Simulation summary

According to PBE, hcp Tc (P63/mmc) (at 5 GPa) has a computed band gap of 0.0 eV. In experiments on Tc (hcp, P63/mmc) at ambient pressure, the band gap is 0 eV (a metal, no gap).